Computed values

Ta2Mo2O11 (R-3m), pressurized to 4 GPa by MACE-MPA-0+D3(BJ) (machine-learned potential) => frequency of the lowest Γ-point optical mode (negative values denote imaginary frequencies) 39.47 cm^-1
IrO2 (P42/mnm), +1% uniaxial strain along [001] by r2SCAN => frequency of the lowest Γ-point optical mode (negative values denote imaginary frequencies) 180.1 cm^-1
MoAg (Cmmm) by PBEsol => frequency of the lowest Γ-point optical mode (negative values denote imaginary frequencies) 123.8 cm^-1
SnSi3C2Ge2 (Cmm2) by GFN1-xTB (tight binding) => frequency of the lowest Γ-point optical mode (negative values denote imaginary frequencies) 26.60 cm^-1
GeSiC2 (P3m1), +3.6% biaxial strain in the (11-20) plane by PBEsol => frequency of the lowest Γ-point optical mode (negative values denote imaginary frequencies) 200.5 cm^-1
1T-HfSe2 (P-3m1), sheared by +3.6% between the [11-20] and [0001] axes by MACE-MPA-0+D3(BJ) (machine-learned potential) => frequency of the lowest Γ-point optical mode (negative values denote imaginary frequencies) 120.7 cm^-1
CaCdZn6S8 (P-42m) by SevenNet-0 (machine-learned potential) => frequency of the lowest Γ-point optical mode (negative values denote imaginary frequencies) 60.90 cm^-1
hcp Cd (P63/mmc), +1.5% uniaxial strain along [11-20] by PET-MAD-S 1.6 (machine-learned potential) => frequency of the lowest Γ-point optical mode (negative values denote imaginary frequencies) 32.18 cm^-1